[PBEsol] GaBiS2 (P2/c): E_f = -0.48 eV per atom
[vdW-DF-C09] Li₂RbPSe₂S₂ (Fmm2): E_f = -1.01 eV per atom
[optB88-vdW] Na₂CdSnS₄ (I4̄): E_f = -0.91 eV per atom
[PBEsol] YZrFeAl₃ (R3m): E_f = -0.41 eV per atom
[SevenNet-l3i5+D3(BJ) (machine-learned potential)] Li2TlPO4 (I-42m): E_f = -2.06 eV per atom
[r2SCAN] NaLiAu₂Pb₂Te₄ (P2): E_f = -0.54 eV per atom
[HSE06] V2Ru (P-3m1) (remark: doubtful: it includes the strain energy of another functional's geometry): E_f = -0.47 eV per atom
[SCAN] W₂NbAl (P4₂/mmc) (remark: doubtful: it includes the strain energy of another functional's geometry): E_f = -0.15 eV per atom
[r²SCAN+rVV10] Hg₂Al (P6₃mc): E_f = 0.16 eV per atom
[HSE06] NiAgBi4 (P4/mmm): E_f = 0.05 eV per atom
[r²SCAN+SOC] ZnHgS₂ (P3m1): E_f = -0.59 eV per atom
[HSE06] BeZn₄Se₄Te (Cm): E_f = -0.80 eV per atom
[PBEsol] BeZn₃Se₄ (P4̄3m): E_f = -0.69 eV per atom
[vdW-DF-C09] BaAg₂AlS₄ (I222): E_f = -1.14 eV per atom
[rVV10] Hf₂TeSe₅ (Pm): E_f = -0.89 eV per atom
[r²SCAN+rVV10] Zn₂La₂CuAgP₄ (Cm): E_f = -0.87 eV per atom